{"formula": "HfO2", "sg": "P42/nmc", "case": "Ba on Hf's site", "xc": "r2SCAN meta-GGA", "remark": "this charge state isn't settled", "shortest Ba–O bond length, q = 0 [angstrom]": 2.51, "displacement of Ba from the lattice site in charge state 0 [angstrom]": 0.21, "shortest Ba–O bond length, q = -2 [angstrom]": 2.49, "displacement of Ba from the lattice site in charge state -2 [angstrom]": 0.00, "shortest Ba–O bond length, q = -4 [angstrom]": 2.46, "displacement of Ba from the lattice site in charge state -4 [angstrom]": 0.03}
{"formula": "MgZnO2", "sg": "Pmc21", "case": "Ba on Mg's site, an ordered alloy", "xc": "r2SCAN meta-GGA", "shortest Ba–O bond length, q = +1 [angstrom]": 2.39, "displacement of Ba from the lattice site in charge state +1 [angstrom]": 0.17, "shortest Ba–O bond length, q = 0 [angstrom]": 2.44, "displacement of Ba from the lattice site in charge state 0 [angstrom]": 0.15}